Relaxed structures from a DFT study of P on Si's site next to Si on Hf's site in HfSiO4 (I41/amd)

They can include metastable forms and reference structures, such as a clean host or a free molecule. Learned potentials proposed many of the starting structures, and made any amorphous part.

A periodic cell (Hf29O120PSi30, charge +1), relaxed in HSE06:
180
Lattice="9.8859 3.2953 8.9375 3.2953 -9.8859 -8.9375 -3.2953 9.8859 -8.9375" pbc="T T T"
O -0.002 1.207 -15.967
Si 0.005 -0.005 -14.887
O 1.199 -3.295 -14.458
O 1.221 0 -13.813
Hf 3.316 0.012 -13.39
Si 0.001 3.374 -13.385
O 3.302 -2.083 -12.982
O 3.308 2.098 -12.992
O 0.004 2.111 -12.345
O 0.001 4.552 -12.286
Si 3.295 -3.297 -11.912
Hf 0.01 0.028 -11.914
Si 3.292 3.315 -11.923
O 2.112 0.004 -11.501
O 4.546 -0.002 -11.492
O -1.756 6.662 -11.475
O 2.08 -3.298 -10.842
O 4.51 -3.295 -10.842
O 2.09 3.292 -10.839
O 4.508 3.317 -10.849
Hf 0.004 3.339 -10.479
Si 3.27 -6.601 -10.429
Si 3.323 0.003 -10.42
Hf 6.59 3.295 -10.436
O 0.016 1.238 -10.024
O 6.631 1.208 -10.027
O 0 5.517 -10.044
O 3.284 -7.815 -9.351
O 3.172 5.387 -9.374
O 3.285 -5.389 -9.346
O 3.307 -1.21 -9.335
O 3.311 1.214 -9.341
Hf 3.296 -3.304 -8.985
Si 0.011 0.027 -8.943
Si 6.608 0.003 -8.94
Hf 3.286 3.3 -8.95
Si -0.001 6.588 -8.817
O 1.211 -3.302 -8.536
O 5.381 -3.291 -8.534
O 1.211 3.338 -8.528
O 5.373 3.289 -8.532
O 7.799 3.293 -8.529
O 5.371 -6.591 -7.866
O 1.222 0.012 -7.853
O 5.388 -0.001 -7.862
O 7.822 0.01 -7.873
O -1.216 6.583 -7.791
O 1.215 6.578 -7.791
Si 6.609 -3.292 -7.476
Si 6.584 3.289 -7.452
Hf 3.289 -6.627 -7.437
Hf 3.298 0.002 -7.429
Si 0.001 3.307 -7.449
Hf 3.301 6.584 -7.437
O 3.296 -4.484 -7.038
O 3.293 -2.145 -7.043
O 3.284 2.052 -7.017
O 9.883 2.081 -7.034
O 3.305 4.489 -7.031
O 6.637 -4.51 -6.406
O 6.642 -2.077 -6.403
O 0.001 2.084 -6.378
O 6.579 2.076 -6.374
O -0.005 4.505 -6.35
O 6.586 4.501 -6.375
O 0.009 8.675 -6.359
Hf 6.584 -6.585 -5.959
P 3.295 -3.315 -6.015
Hf 0.001 -0.004 -5.963
Hf 6.585 -0.003 -5.955
Si 3.289 3.274 -5.954
Hf 6.601 6.584 -5.967
Hf -0.001 6.588 -5.898
O 4.5 -6.558 -5.554
O 8.683 6.62 -5.558
O 2.089 -0.139 -5.512
O 4.495 -0.136 -5.515
O 8.658 0.004 -5.539
O 2.094 6.583 -5.523
O 4.521 6.583 -5.543
O 2.061 -3.307 -5.156
O 4.529 -3.302 -5.157
O 8.643 -3.297 -4.871
O 2.079 3.267 -4.87
O 4.497 3.259 -4.87
O 8.675 3.293 -4.879
O 2.115 9.88 -4.864
Hf 6.548 -3.293 -4.541
Si 9.866 0.006 -4.457
Hf -0.026 3.282 -4.467
Hf 6.594 3.292 -4.467
Si 3.314 6.579 -4.462
Si 3.291 -0.212 -4.418
O 6.543 -5.357 -4.065
O 6.546 -1.227 -4.061
O 0.002 1.197 -4.061
O 6.57 1.201 -4.059
O 6.591 5.383 -4.066
O 6.648 7.816 -4.071
O -0.003 5.371 -4.041
O 9.87 -5.377 -3.396
O 9.85 -1.212 -3.386
O 3.289 1.044 -3.375
O 9.873 1.219 -3.381
O 3.305 5.358 -3.392
O 3.326 7.795 -3.387
O 3.294 -1.472 -3.315
Hf 9.826 -3.294 -2.973
Si 0.01 -0.017 -2.983
Si 6.564 -0.012 -2.983
Hf 3.285 3.273 -2.999
Si 6.608 6.6 -2.994
Hf 3.354 9.883 -2.97
O 7.582 -3.296 -2.604
O 11.934 -3.301 -2.563
O 1.193 3.276 -2.568
O 5.369 3.281 -2.567
O 7.8 3.298 -2.57
O 5.597 9.88 -2.605
O 5.05 -3.222 -2.535
Si 3.295 -3.022 -2.402
O 1.224 -0.017 -1.901
O 5.351 -0.014 -1.9
O 7.777 -0.008 -1.909
O 5.393 6.608 -1.921
O 7.809 6.58 -1.908
Si 6.383 -3.282 -1.511
Hf 9.866 0.015 -1.499
Si 6.587 3.294 -1.493
Hf 3.316 6.588 -1.5
Si 6.798 9.896 -1.513
Hf 3.289 0.071 -1.438
O 9.842 -4.503 -1.096
O 9.835 -2.088 -1.093
O 3.283 2.101 -1.089
O 9.897 2.102 -1.075
O 3.289 4.509 -1.089
O 3.337 8.681 -1.087
O 3.293 -2.053 -0.965
O 6.474 -2.082 -0.421
O 6.584 2.081 -0.415
O 6.589 4.509 -0.418
O 6.718 8.682 -0.439
O 6.702 11.097 -0.425
Si 9.861 -3.296 -0.011
Hf 6.585 0 0.001
Si 3.29 3.314 0.001
Hf 6.609 6.594 -0.015
Hf 6.585 13.171 0
O 2.084 0.029 0.434
O 4.501 0.031 0.431
O 8.666 0 0.382
O 4.518 6.596 0.379
O 8.682 6.637 0.404
O 8.649 -3.311 1.06
O 11.083 -3.3 1.059
O 4.505 3.287 1.068
O 8.679 3.318 1.068
Si 3.295 0.012 1.517
Si 9.873 -0.003 1.462
Hf 6.594 3.297 1.487
Hf 6.583 9.883 1.499
O 6.608 -1.216 1.907
O 6.609 1.209 1.91
O 6.586 5.383 1.901
O 6.563 7.807 1.903
O 9.838 -1.222 2.53
O 9.839 1.213 2.534
O 3.299 1.22 2.59
Si 6.615 -0.004 2.987
Si 6.566 6.593 2.981
O 5.378 3.297 3.392
O 7.808 3.295 3.392
O 7.834 -0.007 4.07
O 7.771 6.595 4.068
Hf 9.929 -0.003 4.395
Si 6.592 3.294 4.465
O 9.919 2.064 4.875
O 6.613 2.079 5.544
O 8.682 3.283 7.031

A periodic cell (Hf29O120PSi30, charge +1), relaxed in HSE06:
180
Lattice="9.8859 3.2953 8.9375 3.2953 -9.8859 -8.9375 -3.2953 9.8859 -8.9375" pbc="T T T"
O 0.004 1.237 -15.959
Si 0.005 0.021 -14.888
O 1.2 -3.285 -14.462
O 1.215 0.038 -13.805
Hf 3.318 0.015 -13.398
Si 0.002 3.538 -13.366
O 3.298 -2.078 -12.984
O 3.296 2.102 -12.997
O 0.005 2.275 -12.321
O 0 4.796 -12.288
Si 3.295 -3.296 -11.918
Hf 0.009 0.054 -11.929
Si 3.289 3.317 -11.923
O 2.103 0.023 -11.506
O 4.54 0.003 -11.5
O -1.791 6.59 -11.487
O 2.08 -3.293 -10.847
O 4.509 -3.298 -10.847
O 2.079 3.322 -10.841
O 4.503 3.309 -10.846
Si 3.27 -6.603 -10.427
Si 3.319 0.011 -10.427
Hf 0.005 3.314 -10.418
Hf 6.59 3.295 -10.437
O 0.012 1.236 -10.032
O 6.628 1.205 -10.031
O 0.001 5.438 -9.994
O 3.19 5.382 -9.365
O 3.283 -7.814 -9.349
O 3.285 -5.388 -9.346
O 3.304 -1.204 -9.346
O 3.306 1.222 -9.349
Hf 3.295 -3.296 -8.995
Si 0.007 0.02 -8.946
Si 6.608 -0.002 -8.946
Hf 3.295 3.302 -8.943
Si -0.001 6.59 -8.834
O 1.208 -3.294 -8.54
O 5.381 -3.297 -8.54
O 1.211 3.307 -8.517
O 5.377 3.292 -8.529
O 7.803 3.298 -8.529
O 5.369 -6.608 -7.863
O 1.22 0.016 -7.863
O 5.388 0.002 -7.869
O 7.821 0.012 -7.875
O -1.215 6.592 -7.8
O 1.213 6.588 -7.8
Si 6.606 -3.295 -7.478
Si 6.59 3.295 -7.451
Hf 3.29 -6.602 -7.433
Hf 3.299 0.01 -7.433
Si 0.001 3.295 -7.434
Hf 3.302 6.584 -7.439
O 3.295 -4.463 -7.059
O 3.294 -2.129 -7.059
O 3.29 2.058 -7.021
O 9.879 2.1 -7.027
O 3.3 4.489 -7.027
O 6.642 -4.511 -6.407
O 6.644 -2.077 -6.409
O 0 2.078 -6.365
O 6.588 2.082 -6.372
O -0.004 4.504 -6.353
O 6.592 4.507 -6.372
O 0.002 8.677 -6.353
Hf 6.586 -6.583 -5.962
P 3.295 -3.296 -6.032
Hf 0.003 -0.009 -5.962
Hf 6.581 -0.003 -5.961
Si 3.289 3.273 -5.95
Hf 6.599 6.593 -5.961
Hf -0.001 6.59 -5.906
O 4.5 -6.455 -5.53
O 2.089 -0.136 -5.53
O 4.495 -0.131 -5.532
O 8.659 0.013 -5.542
O 2.093 6.579 -5.525
O 4.52 6.576 -5.542
O 8.685 6.721 -5.532
O 2.057 -3.297 -5.178
O 4.532 -3.294 -5.178
O 8.644 -3.289 -4.87
O 2.079 3.256 -4.868
O 4.498 3.255 -4.87
O 8.681 3.335 -4.87
O 2.113 9.878 -4.869
Hf 6.55 -3.293 -4.538
Si 9.867 0.023 -4.46
Hf -0.025 3.279 -4.46
Hf 6.59 3.295 -4.466
Si 3.313 6.567 -4.46
Si 3.292 -0.243 -4.429
O 6.56 -5.355 -4.064
O 6.55 -1.229 -4.067
O -0.002 1.192 -4.059
O 6.576 1.202 -4.063
O 6.603 5.387 -4.063
O 6.63 7.818 -4.067
O -0.004 5.373 -4.046
O 9.868 -5.376 -3.396
O 3.293 -1.5 -3.351
O 9.854 -1.195 -3.386
O 3.289 1.02 -3.383
O 9.875 1.245 -3.39
O 3.305 5.345 -3.39
O 3.325 7.785 -3.386
Hf 9.827 -3.289 -2.973
Si 6.569 -0.013 -2.989
Hf 3.285 3.24 -2.991
Si 6.611 6.603 -2.989
Hf 3.353 9.878 -2.973
O 7.606 -3.293 -2.601
O 11.935 -3.299 -2.562
O 1.191 3.271 -2.568
O 5.374 3.277 -2.57
O 7.806 3.313 -2.57
O 5.574 9.883 -2.601
Si 3.295 -3.297 -2.48
O 5.085 -3.296 -2.549
O 1.214 -0.028 -1.903
O 5.36 -0.023 -1.906
O 7.783 -0.007 -1.916
O 5.397 6.596 -1.916
O 7.819 6.613 -1.906
Si 6.4 -3.295 -1.513
Hf 3.289 -0.021 -1.481
Hf 9.865 0.019 -1.502
Si 6.59 3.295 -1.493
Hf 3.314 6.57 -1.502
Si 6.78 9.885 -1.513
O 9.847 -4.502 -1.093
O 3.293 -2.145 -1.057
O 9.845 -2.085 -1.09
O 3.281 2.058 -1.095
O 9.895 2.11 -1.091
O 3.285 4.48 -1.091
O 3.335 8.674 -1.09
O 6.48 -2.089 -0.429
O 6.587 2.079 -0.42
O 6.592 4.51 -0.42
O 6.699 8.679 -0.429
O 6.695 11.093 -0.427
Si 9.867 -3.295 -0.008
Hf 6.58 -0.006 -0.008
Si 3.287 3.274 -0.008
Hf 6.6 6.595 -0.008
Hf 6.589 13.174 -0.006
O 2.083 -0.013 0.42
O 4.497 -0.016 0.417
O 8.664 0.002 0.376
O 4.515 6.587 0.376
O 8.682 6.606 0.417
O 8.654 -3.308 1.063
O 11.087 -3.299 1.068
O 4.503 3.271 1.062
O 8.677 3.318 1.062
Si 3.293 -0.001 1.503
Si 9.869 -0.001 1.46
Hf 6.59 3.295 1.485
Hf 6.582 9.891 1.499
O 6.612 -1.22 1.903
O 6.601 1.206 1.903
O 6.579 5.384 1.903
O 6.567 7.809 1.903
O 9.831 -1.219 2.529
O 9.832 1.215 2.531
O 3.294 1.216 2.573
Si 6.614 -0.006 2.982
Si 6.566 6.595 2.982
O 5.375 3.296 3.389
O 7.805 3.293 3.389
O 7.831 -0.007 4.067
O 7.771 6.597 4.068
Hf 9.925 -0.003 4.4
Si 6.59 3.295 4.464
O 9.915 2.059 4.874
O 6.607 2.08 5.542
Si 9.891 3.273 5.952
O 8.677 3.281 7.029

A periodic cell (Hf29O120PSi30, net moment 1 μB), relaxed in HSE06:
180
Lattice="9.8859 3.2953 8.9375 3.2953 -9.8859 -8.9375 -3.2953 9.8859 -8.9375" pbc="T T T"
O -0.001 1.21 -15.973
Si 0.005 0 -14.896
O 1.207 -3.301 -14.486
O 1.214 -0.004 -13.819
Hf 3.302 0.005 -13.404
Si 0.024 3.3 -13.417
O 3.292 -2.085 -12.99
O 3.269 2.069 -12.974
O 0.013 2.088 -12.336
O 0.013 4.511 -12.334
Si 3.284 -3.294 -11.912
Hf 0 0.004 -11.925
Si 3.297 3.294 -11.919
O 2.07 -0.015 -11.494
O 4.504 -0.002 -11.49
O -2.085 6.589 -11.5
O 2.073 -3.291 -10.834
O 4.501 -3.294 -10.839
O 2.091 3.293 -10.828
O 4.519 3.285 -10.846
Si 3.291 -6.587 -10.425
Si 3.284 -0.002 -10.423
Hf 0.013 3.307 -10.437
Hf 6.594 3.287 -10.392
O 6.593 -1.222 -10.015
O -0.02 1.227 -10.019
O 6.585 1.204 -10.031
O -0.002 5.379 -10.014
O 3.285 -7.802 -9.354
O 3.287 -5.373 -9.353
O 3.304 5.373 -9.369
O 3.276 -1.21 -9.341
O 3.27 1.209 -9.344
Hf 3.291 -3.296 -8.933
Si 6.581 -0.004 -8.942
Hf 3.29 3.298 -8.938
Si -0.005 6.591 -8.935
O 1.217 -3.273 -8.51
O 5.386 -3.294 -8.527
O 1.207 3.292 -8.52
O 5.381 3.287 -8.523
O 7.801 3.29 -8.523
O 5.372 -6.605 -7.874
O 5.364 0.002 -7.869
O 7.797 0.001 -7.867
O -1.222 6.585 -7.862
O 1.205 6.578 -7.858
O 1.126 -0.004 -7.836
Hf 3.271 -0.001 -7.452
Hf 3.298 6.58 -7.459
Hf 3.315 -6.588 -7.446
Si 6.597 -3.297 -7.448
Si -0.006 3.295 -7.446
Si 6.592 3.291 -7.443
O 3.3 -4.501 -7.035
O 3.29 -2.077 -7.03
O 3.282 2.073 -7.032
O 9.887 2.08 -7.032
O 3.296 4.491 -7.043
O 6.574 -4.495 -6.357
O 6.599 -2.077 -6.38
O -0.012 2.083 -6.363
O 6.589 2.078 -6.372
O -0.01 4.505 -6.368
O 6.596 4.505 -6.374
O -0.001 8.67 -6.366
Hf 6.644 -6.588 -5.975
Si 3.292 -3.291 -5.956
Hf 6.578 -0.004 -5.953
Si 3.293 3.288 -5.958
Hf 0.005 6.592 -5.955
Hf 6.598 6.595 -5.968
O 4.528 -6.589 -5.558
O 2.067 0.001 -5.546
O 4.491 0.002 -5.55
O 8.672 -0.002 -5.548
O 2.077 6.55 -5.532
O 4.519 6.556 -5.538
O 8.686 6.597 -5.546
O 8.685 -3.367 -4.917
O 2.076 -3.291 -4.884
O 4.503 -3.283 -4.879
O 2.081 3.297 -4.881
O 4.507 3.288 -4.886
O 8.676 3.292 -4.889
O 2.092 9.865 -4.859
Hf 6.583 -3.302 -4.472
Si 3.284 0.002 -4.466
Si 9.884 0 -4.467
Hf 0.01 3.3 -4.465
Hf 6.589 3.296 -4.482
Si 3.3 6.567 -4.473
O 6.59 -1.212 -4.066
O 6.602 5.381 -4.067
O 6.588 7.807 -4.056
O 6.557 -5.368 -4.038
O 0.046 1.219 -4.033
O 6.589 1.213 -4.049
O -0.016 5.376 -4.048
O 9.902 -5.428 -3.401
O 3.282 -1.211 -3.393
O 9.889 -1.228 -3.41
O 3.284 1.216 -3.391
O 9.888 1.209 -3.386
O 3.297 5.367 -3.383
O 3.3 7.781 -3.39
Hf 3.299 -3.287 -2.977
Hf 9.887 -3.28 -2.992
Si 0.014 0.003 -2.96
Si 6.592 -0.007 -2.971
Hf 3.292 3.29 -2.963
Si 6.594 6.589 -2.993
Hf 3.291 9.844 -2.994
O 5.381 -3.279 -2.563
O 7.811 -3.29 -2.578
O 11.966 -3.301 -2.573
O 1.211 3.303 -2.559
O 5.378 3.325 -2.577
O 7.805 3.326 -2.598
O 5.373 9.897 -2.559
O 1.217 0.004 -1.878
O 5.369 -0.008 -1.914
O 7.821 -0.027 -1.923
O 5.389 6.579 -1.902
O 7.802 6.599 -1.907
Si 6.599 -3.28 -1.489
Hf 3.315 0.006 -1.476
Hf 9.868 0.002 -1.475
Si 6.598 3.238 -1.529
Hf 3.286 6.571 -1.489
Si 6.589 9.91 -1.492
O 9.888 -4.51 -1.094
O 3.284 -2.085 -1.075
O 9.901 -2.09 -1.09
O 3.334 2.092 -1.06
O 3.3 4.507 -1.074
O 9.814 2.099 -1.047
O 6.64 2.039 -0.494
O 6.6 -2.083 -0.401
O 6.64 4.471 -0.408
O 6.584 8.693 -0.414
O 6.589 11.108 -0.406
Si 9.895 -3.299 -0.007
Hf 0.013 0.01 0.007
Si 3.333 3.308 0.031
Si 9.821 3.328 0.007
Hf 6.594 6.66 -0.039
Hf 6.592 0.042 0.066
O 2.081 0.01 0.431
O 4.496 -0.03 0.409
O 8.692 -0.038 0.403
O 4.524 6.576 0.418
O 8.67 6.599 0.406
O 8.686 -3.307 1.071
O 11.105 -3.297 1.071
O 4.507 3.386 1.132
O 8.56 3.45 1.076
Si 6.814 3.7 1.15
Si 3.302 0 1.498
Si 9.882 0.012 1.496
Hf 6.585 9.894 1.502
O 6.68 5.327 1.829
O 6.617 1.102 1.868
O 6.586 7.759 1.892
O 6.586 -1.307 1.961
O 9.894 -1.2 2.573
O 3.313 1.209 2.577
O 9.842 1.235 2.566
Si 6.595 -0.034 2.973
Hf 9.872 3.303 3.033
Si 6.609 6.534 2.956
O 7.828 3.322 3.63
O 5.352 3.313 3.663
O 7.806 6.546 4.042
O 7.798 -0.03 4.082
Hf 9.877 0 4.472
P 6.594 3.29 4.501
O 9.921 2.082 4.903
O 6.611 2.112 5.516
O 8.672 3.294 7.036

A periodic cell (Hf29O120PSi30, charge -1), relaxed in HSE06:
180
Lattice="9.8859 3.2953 8.9375 3.2953 -9.8859 -8.9375 -3.2953 9.8859 -8.9375" pbc="T T T"
O -0.011 1.219 -15.964
Si 0.001 -0.002 -14.902
O 1.217 -3.289 -14.475
O 1.212 -0.015 -13.825
Hf 3.297 0.004 -13.414
Si -0.026 3.28 -13.4
O 3.296 -2.079 -12.994
O 3.282 2.074 -12.977
O 0.01 2.053 -12.34
O -0.131 4.444 -12.265
Si 3.295 -3.29 -11.916
Si 3.289 3.298 -11.916
O 2.079 -0.002 -11.505
O 4.507 0.007 -11.509
O -2.132 6.396 -11.528
O 2.083 -3.284 -10.84
O 4.509 -3.289 -10.843
O 2.071 3.312 -10.842
O 4.502 3.298 -10.836
Si 3.306 -6.598 -10.435
Si 3.295 0.009 -10.439
Hf -0.016 3.279 -10.404
Hf 6.594 3.299 -10.427
O 6.577 -1.203 -9.999
O 0.009 1.205 -10.003
O 6.565 1.221 -10.004
O -0.082 5.373 -9.985
O 3.29 -7.805 -9.355
O 3.305 -5.379 -9.373
O 3.299 -1.199 -9.36
O 3.289 1.217 -9.354
O 3.331 5.381 -9.337
Hf 3.291 -3.297 -8.93
Si 6.585 0.012 -8.927
Hf 3.296 3.317 -8.939
Si -0.007 6.609 -8.926
O 1.202 -3.284 -8.523
O 5.38 -3.285 -8.52
O 1.208 3.296 -8.518
O 5.381 3.295 -8.523
O 7.811 3.275 -8.524
O 5.378 -6.614 -7.873
O 7.809 0.034 -7.865
O 1.214 6.538 -7.852
O 1.208 -0.001 -7.835
O 5.378 0.008 -7.835
O -1.212 6.551 -7.828
Hf 3.296 -6.571 -7.452
Hf 3.296 -0.003 -7.487
Si 6.597 3.288 -7.45
Hf 3.295 6.595 -7.464
Si 6.599 -3.293 -7.442
Si -0.004 3.287 -7.439
O 3.28 -4.498 -7.093
O 3.273 -2.053 -7.057
O 3.294 4.513 -7.053
O 3.296 2.085 -7.025
O 9.893 2.082 -7.045
O 6.663 -4.537 -6.419
O 6.651 -2.049 -6.413
O 0.015 2.07 -6.366
O 6.584 2.079 -6.369
O -0.012 4.496 -6.362
O 6.606 4.504 -6.38
O 0.004 8.674 -6.387
Hf 6.589 -6.576 -5.96
Si 3.295 -3.29 -5.972
Si 3.296 3.316 -5.966
Hf 0.003 6.586 -5.963
Hf 6.583 6.59 -5.97
Hf 6.631 -0.013 -5.948
O 4.502 6.583 -5.552
O 4.496 -6.554 -5.525
O 2.127 0.049 -5.497
O 4.465 0.044 -5.497
O 8.684 0.014 -5.545
O 2.079 6.602 -5.541
O 8.663 6.585 -5.548
O 1.971 -3.345 -5.078
O 4.638 -3.32 -5.134
O 8.669 -3.298 -4.862
O 8.674 3.279 -4.887
O 2.077 3.357 -4.9
O 4.517 3.361 -4.903
O 2.083 9.892 -4.889
Si 9.895 0.002 -4.463
P 3.297 0.094 -4.48
Hf -0.001 3.296 -4.471
Hf 6.593 3.297 -4.477
Si 3.294 6.612 -4.474
Hf 6.51 -3.302 -4.437
O 6.625 -5.401 -4.077
O 6.602 -1.192 -4.076
O 0.003 1.199 -4.058
O 6.587 1.219 -4.053
O -0.002 5.381 -4.052
O 6.596 5.364 -4.054
O 6.561 7.774 -4.076
O 3.302 1.346 -3.598
O 9.893 -5.387 -3.392
O 9.904 -1.209 -3.392
O 3.289 -0.99 -3.448
O 9.882 1.213 -3.388
O 3.293 5.406 -3.388
O 3.295 7.818 -3.393
Hf 9.902 -3.297 -2.99
Si 0.013 -0.013 -2.978
Si 6.585 -0.001 -2.981
Hf 9.887 3.285 -2.979
Hf 3.298 3.36 -2.993
Si 6.582 6.578 -2.981
Hf 3.299 9.894 -2.981
Si 3.061 -3.65 -2.859
O 5.532 -3.346 -2.614
O 11.99 -3.304 -2.581
O 1.224 3.292 -2.576
O 5.379 3.299 -2.574
O 7.807 3.296 -2.564
O 7.938 -3.276 -2.478
O 5.347 9.906 -2.538
O 1.224 0.024 -1.904
O 5.373 0.02 -1.906
O 7.801 -0.009 -1.911
O 5.365 6.589 -1.911
O 7.781 6.56 -1.885
Si 6.656 -3.298 -1.498
Hf 3.301 -0.061 -1.469
Hf 9.885 -0.01 -1.484
Si 6.59 3.291 -1.495
Hf 3.29 6.605 -1.474
Si 6.574 9.847 -1.489
O 9.941 -4.522 -1.064
O 9.941 -2.077 -1.063
O 3.292 2.079 -1.134
O 9.89 2.081 -1.065
O 3.291 4.508 -1.073
O 3.269 -1.95 -0.858
O 6.595 -2.085 -0.403
O 6.603 2.079 -0.421
O 6.576 4.499 -0.415
O 6.556 8.658 -0.387
O 6.644 11.081 -0.433
Si 9.906 -3.299 -0.004
Hf 0.013 -0.001 -0.001
Hf 6.587 -0.006 -0.001
Si 3.291 3.266 -0.022
Si 9.886 3.29 0.012
Hf 6.576 6.579 0.009
O 8.667 0.001 0.393
O 2.07 0.078 0.442
O 4.523 0.069 0.44
O 4.503 6.594 0.393
O 8.664 6.559 0.43
O 8.683 -3.31 1.062
O 11.107 -3.293 1.084
O 4.507 3.251 1.052
O 8.668 3.309 1.08
Si 3.296 0.021 1.495
Si 9.869 0.002 1.484
Hf 6.576 3.288 1.48
Hf 6.606 9.878 1.488
O 6.59 -1.21 1.905
O 6.615 1.215 1.904
O 6.57 5.37 1.905
O 6.579 7.797 1.914
O 9.813 -1.227 2.535
O 9.834 1.23 2.541
O 3.292 1.216 2.592
Si 6.6 0.003 2.982
Hf 9.851 3.284 2.994
Si 6.567 6.582 2.989
O 5.381 3.276 3.382
O 7.802 3.298 3.397
O 7.808 6.576 4.037
O 7.804 0.002 4.064
Hf 9.923 -0.027 4.449
Si 6.583 3.293 4.468
O 9.91 2.071 4.882
O 6.583 2.083 5.544
O 8.682 3.273 7.032

A periodic cell (Hf29O120PSi30, charge +1), relaxed in DD-r2SCAN (26.9% exact exchange):
180
Lattice="9.8282 3.2761 8.9057 3.2761 -9.8282 -8.9057 -3.2761 9.8282 -8.9057" pbc="T T T"
O -0.001 1.207 -15.907
Si 0.005 0 -14.834
O 1.194 -3.273 -14.404
O 1.215 0.008 -13.768
Hf 3.298 0.013 -13.343
Si 0.001 3.383 -13.335
O 3.282 -2.067 -12.933
O 3.288 2.085 -12.943
O 0.003 2.124 -12.302
O 0.001 4.567 -12.248
Si 3.276 -3.277 -11.871
Hf 0.01 0.038 -11.874
Si 3.273 3.296 -11.881
O 2.097 0.009 -11.457
O 4.522 -0.001 -11.448
O -1.752 6.613 -11.434
O 2.066 -3.276 -10.809
O 4.485 -3.276 -10.809
O 2.075 3.277 -10.805
O 4.483 3.297 -10.814
Si 3.25 -6.562 -10.392
Si 3.304 0.005 -10.385
Hf 0.004 3.326 -10.436
Hf 6.551 3.277 -10.4
O 6.593 -1.2 -9.985
O 0.016 1.238 -9.986
O 6.592 1.203 -9.988
O 0 5.476 -10.003
O 3.266 -7.77 -9.322
O 3.265 -5.355 -9.317
O 3.288 -1.203 -9.307
O 3.291 1.21 -9.313
O 3.156 5.354 -9.345
Hf 3.276 -3.283 -8.955
Si 0.01 0.03 -8.912
Si 6.569 0.002 -8.91
Hf 3.268 3.281 -8.918
Si -0.001 6.552 -8.792
O 1.206 -3.28 -8.502
O 5.346 -3.273 -8.5
O 1.205 3.319 -8.494
O 5.34 3.27 -8.497
O 7.755 3.276 -8.495
O 5.337 -6.554 -7.842
O 1.216 0.014 -7.831
O 5.354 0 -7.839
O 7.778 0.011 -7.849
O -1.21 6.548 -7.771
O 1.209 6.543 -7.772
Hf 3.269 -6.582 -7.411
Si 6.569 -3.272 -7.45
Hf 3.279 0.001 -7.403
Si 0 3.288 -7.422
Si 6.546 3.272 -7.426
Hf 3.282 6.546 -7.411
O 3.276 -4.456 -7.011
O 3.274 -2.129 -7.015
O 3.265 2.039 -6.989
O 9.825 2.071 -7.004
O 3.284 4.465 -7.002
O 6.598 -4.484 -6.387
O 6.602 -2.062 -6.384
O 0 2.071 -6.36
O 6.542 2.064 -6.356
O 6.547 4.478 -6.356
O -0.005 4.482 -6.333
O 0.008 8.623 -6.34
P 3.276 -3.293 -5.996
Hf 6.546 -6.546 -5.938
Hf 0.001 -0.003 -5.942
Hf 6.545 -0.002 -5.935
Si 3.269 3.255 -5.933
Hf 6.562 6.548 -5.945
Hf -0.002 6.551 -5.88
O 4.475 -6.503 -5.527
O 2.075 -0.141 -5.49
O 4.47 -0.138 -5.493
O 8.606 0.008 -5.516
O 2.079 6.545 -5.501
O 4.495 6.544 -5.52
O 8.631 6.598 -5.531
O 2.048 -3.286 -5.142
O 4.504 -3.282 -5.142
O 8.591 -3.275 -4.859
O 2.065 3.245 -4.857
O 4.472 3.238 -4.858
O 8.624 3.283 -4.865
O 2.1 9.823 -4.852
Hf 6.509 -3.273 -4.523
Hf -0.027 3.264 -4.451
Hf 6.555 3.274 -4.451
Si 3.272 -0.221 -4.403
Si 9.808 0.012 -4.442
Si 3.294 6.538 -4.446
O 6.605 7.774 -4.051
O 6.507 -5.323 -4.046
O 6.509 -1.222 -4.043
O 0.002 1.191 -4.043
O 6.531 1.196 -4.042
O -0.003 5.339 -4.024
O 6.553 5.351 -4.048
O 9.813 -5.343 -3.388
O 9.793 -1.201 -3.378
O 3.27 1.031 -3.367
O 9.816 1.221 -3.375
O 3.285 5.322 -3.385
O 3.306 7.749 -3.379
O 3.274 -1.482 -3.318
Hf 9.765 -3.272 -2.962
Si 0.009 -0.017 -2.973
Si 6.526 -0.011 -2.973
Hf 3.265 3.246 -2.989
Si 6.569 6.562 -2.983
Hf 3.338 9.825 -2.96
O 7.548 -3.276 -2.59
O 1.187 3.256 -2.555
O 5.336 3.261 -2.555
O 7.756 3.283 -2.558
O 5.554 9.823 -2.591
O 11.861 -3.281 -2.55
O 5.027 -3.214 -2.527
Si 3.275 -3.034 -2.411
O 1.218 -0.02 -1.9
O 5.318 -0.018 -1.9
O 7.734 -0.006 -1.907
O 7.765 6.547 -1.905
O 5.359 6.568 -1.918
Si 6.35 -3.265 -1.508
Hf 9.809 0.019 -1.495
Si 6.549 3.276 -1.488
Hf 3.295 6.547 -1.495
Si 6.753 9.837 -1.51
Hf 3.27 0.059 -1.437
O 9.785 -4.477 -1.088
O 9.778 -2.07 -1.084
O 3.264 2.082 -1.082
O 9.839 2.093 -1.07
O 3.269 4.481 -1.082
O 3.274 -2.052 -0.978
O 6.437 -2.069 -0.426
O 6.545 2.067 -0.419
O 6.55 4.485 -0.421
O 6.675 8.63 -0.442
O 6.662 11.034 -0.43
Si 9.804 -3.275 -0.012
Hf 6.547 0 -0.001
Si 3.27 3.291 -0.001
Hf 6.568 6.556 -0.015
Hf 6.546 13.096 -0.001
O 2.07 0.022 0.434
O 4.476 0.024 0.431
O 8.614 0.002 0.383
O 4.492 6.557 0.381
O 8.63 6.6 0.407
O 8.598 -3.29 1.052
O 11.021 -3.279 1.052
O 4.48 3.266 1.059
O 8.626 3.301 1.058
Si 3.275 0.01 1.509
Si 9.815 -0.001 1.457
Hf 6.555 3.279 1.481
Hf 6.544 9.827 1.493
O 6.57 -1.211 1.902
O 6.569 1.204 1.906
O 6.547 5.351 1.898
O 6.525 7.765 1.899
O 9.781 -1.215 2.517
O 9.782 1.209 2.521
O 3.279 1.214 2.573
Si 6.576 -0.004 2.975
Si 6.527 6.556 2.97
O 5.344 3.279 3.383
O 7.764 3.276 3.383
O 7.789 -0.007 4.05
O 7.727 6.558 4.048
Hf 9.87 -0.002 4.382
Si 6.553 3.276 4.449
O 9.86 2.05 4.862
O 6.574 2.066 5.519
O 8.63 3.265 7.001
